Calculated properties

amorphous In-Ga-Zn oxide (In:Ga:Zn = 4:1:1), In atom (bonded to 4 O; 3.02 Å from the defect) at interstitial H (charge +1; as a hydroxyl; nearest metals In at 2.5 Å, Zn at 2.5 Å, In at 2.6 Å, In at 2.8 Å and In at 3.0 Å) by DFT-r2SCAN (remark: such values missed their lab check, which had only other elements; a learned potential made the glass; the sign means little, as η is near 1) -> ¹¹⁵In C_Q -182 MHz, EFG tensor asymmetry 0.92
reaction Al(CH3CH(CH2)CH3)2(iPr-amd)* → Al(CH3CH(CH2)CH3)(iPr-amd)* + CH3CH(CH2)CH3* on Al/Cu-terminated θ-CuAl2(101), iPr-amd: N,N'-diisopropylacetamidinate by harmonic transition-state theory on rev-vdW-DF2 (remark: this method missed its lab check on barriers) -> lg(k_fwd/s⁻¹) at 200 °C 7.1, lg(k_fwd/s⁻¹) at 300 °C 8.0, lg(k_fwd/s⁻¹) at 400 °C 8.7, lg(k_rev/s⁻¹) at 300 °C, site-normalised, unit coverages 1.0, log10 of the reaction probability per gas-surface collision at 300 °C -2.9